Calculated properties

Q: What does MACE-MPA-0 (machine-learned potential) give for NbMn4In [No. 216]?
A: The longitudinal sound velocity v_l (polycrystalline) is 5.396 km/s, the S-wave velocity of the polycrystalline material is 2.717 km/s and the elastic Debye temperature θ_D is 380.4 K.

Task: estimate the DFT-PBEsol result for gallium orthoniobate [No. 30].
Answer: longitudinal sound velocity v_l (polycrystalline) 6.897 km/s, S-wave velocity of the polycrystalline material 3.416 km/s and elastic Debye temperature θ_D 519.3 K

Task: estimate the MACE-MPA-0 (machine-learned potential) result for CoPdNi4 [No. 216].
Answer: longitudinal sound velocity v_l (polycrystalline) 5.671 km/s, S-wave velocity of the polycrystalline material 2.786 km/s and elastic Debye temperature θ_D 404.7 K

Task: estimate the PET-OMat-S+D3(BJ) (machine-learned potential) result for NbRuBi [No. 216].
Answer: longitudinal sound velocity v_l (polycrystalline) 4.516 km/s, S-wave velocity of the polycrystalline material 2.087 km/s and elastic Debye temperature θ_D 256.0 K

Task: estimate the DFT-PBEsol result for RhCu2Al2 [No. 8].
Answer: longitudinal sound velocity v_l (polycrystalline) 5.739 km/s, S-wave velocity of the polycrystalline material 2.854 km/s and elastic Debye temperature θ_D 406.5 K

Task: estimate the PET-MAD-S 1.6 (machine-learned potential) result for Rb2LiLuF6 [No. 225].
Answer: longitudinal sound velocity v_l (polycrystalline) 3.847 km/s, S-wave velocity of the polycrystalline material 2.101 km/s and elastic Debye temperature θ_D 282.6 K

Q: What does DFT-PBEsol give for TaW3Mo2 [No. 35]?
A: The longitudinal sound velocity v_l (polycrystalline) is 5.351 km/s, the S-wave velocity of the polycrystalline material is 2.834 km/s and the elastic Debye temperature θ_D is 375.6 K.

Q: What does PET-MAD-S 1.6 (machine-learned potential) give for LiAg2AlF6 [No. 225]?
A: The longitudinal sound velocity v_l (polycrystalline) is 4.717 km/s, the S-wave velocity of the polycrystalline material is 2.430 km/s and the elastic Debye temperature θ_D is 364.2 K.

Q: What does DFT-PBEsol give for Ti6W3NiPd2 [Immm]?
A: The longitudinal sound velocity v_l (polycrystalline) is 5.438 km/s, the S-wave velocity of the polycrystalline material is 2.852 km/s and the elastic Debye temperature θ_D is 386.5 K.

Q: What does PET-OMAD-S (machine-learned potential) give for sodium tetrathioantimonate [No. 215]?
A: The longitudinal sound velocity v_l (polycrystalline) is 4.205 km/s, the S-wave velocity of the polycrystalline material is 2.382 km/s and the elastic Debye temperature θ_D is 257.9 K.

Q: What does PET-OMAD-S (machine-learned potential) give for elemental iron [No. 225] (at a pressure of 7.5 GPa)?
A: The longitudinal sound velocity v_l (polycrystalline) is 8.067 km/s, the S-wave velocity of the polycrystalline material is 4.744 km/s and the elastic Debye temperature θ_D is 735.9 K.
Experimentally, Fe (Im-3m) at ambient pressure has a longitudinal speed of sound of 5957 m/s, or 5.957 km/s (293 K). Experimentally, Fe (bcc, Im-3m) at ambient pressure has a transverse speed of sound of 3226 m/s (polycrystal). Experimentally, Fe (phase not stated) at ambient pressure has a Debye temperature of 470 K (low temperature limit).

Task: estimate the DFT-PBEsol result for CdMg3ZnS2Te3 [No. 8].
Answer: longitudinal sound velocity v_l (polycrystalline) 4.012 km/s, S-wave velocity of the polycrystalline material 1.944 km/s and elastic Debye temperature θ_D 214.6 K